First-principles data

At the DFT (PBEsol) level, Ge₄SSe₃ [P4/mmm] shows a lowest optical phonon at the zone centre (negative if imaginary) of -99.47 cm⁻¹.
According to EAM (force field), the Co-Pd-Fe compound CoPd₃Fe₃ [R3m] has a lowest optical phonon at the zone centre (negative if imaginary) of 43.98 cm⁻¹.
At the PET-OMat-S (machine-learned potential) level, CsRbCaFeH₆ [P3m1] shows a lowest optical phonon at the zone centre (negative if imaginary) of 61.41 cm⁻¹.
According to PET-MAD-S 1.6 (machine-learned potential), RbLiSiF₆ [P312] has a lowest optical phonon at the zone centre (negative if imaginary) of 71.78 cm⁻¹.
At the MEAM (force field) level, the Mn-Fe compound MnFe₃ [R3̄m] shows a lowest optical phonon at the zone centre (negative if imaginary) of 90.65 cm⁻¹.
At the MACE-MPA-0 (machine-learned potential) level, the Zr-Ni-Zn compound Zr₃Ni₄Zn₂ [C2/m] shows a lowest optical phonon at the zone centre (negative if imaginary) of 51.80 cm⁻¹.
At the EAM (force field) level, the Mg-Ta-Co compound MgTaCo₆ [P4/mmm] shows a lowest optical phonon at the zone centre (negative if imaginary) of 82.26 cm⁻¹.
At the DFT (PBEsol) level, Cd₄SSe₂Te [I4̄2m] shows a lowest optical phonon at the zone centre (negative if imaginary) of 40.72 cm⁻¹.
According to PET-OMAD-S (machine-learned potential), In₆GaAs₆Sb [R3m] has a lowest optical phonon at the zone centre (negative if imaginary) of 23.68 cm⁻¹.
According to WC, the Cd-In compound Cd₃In [Pm3̄m] (+2.4% biaxial strain in the (001) plane, other dimensions held) has a lowest optical phonon at the zone centre (negative if imaginary) of 53.17 cm⁻¹.
According to PET-OMat-S (machine-learned potential), cobalt nickel sulfide (CoNi₃S₄) [P4̄3m] has a lowest optical phonon at the zone centre (negative if imaginary) of 102.1 cm⁻¹.
At the MACE-MPA-0 (machine-learned potential) level, Cd₃P₂O₈ [P1̄] shows a lowest optical phonon at the zone centre (negative if imaginary) of -26.42 cm⁻¹.
At the WC level, SnHg3Se2Te2 [Cmm2] (remark: doubtful: it relaxed to a cell whose proportions differ from the given one's by over 8%) shows a lowest optical phonon at the zone centre (negative if imaginary) of 12.13 cm⁻¹.
At the PET-OMat-S (machine-learned potential) level, LaPtPb2Si [I4mm] shows a lowest optical phonon at the zone centre (negative if imaginary) of 43.32 cm⁻¹.
At the DFT (PBEsol) level, SiSn [F4̄3m] (-0.75% biaxial strain in the (111) plane) shows a lowest optical phonon at the zone centre (negative if imaginary) of 346.9 cm⁻¹.
At the MACE-MPA-0 (machine-learned potential) level, zinc indium antimonide (Zn₂InSb₂) [P3̄m1] shows a lowest optical phonon at the zone centre (negative if imaginary) of 37.31 cm⁻¹.